We ran PET-OMat-S (machine-learned potential) on AlMg₆NZn₂ (P4/mmm) and found that its K_0 is 36 GPa.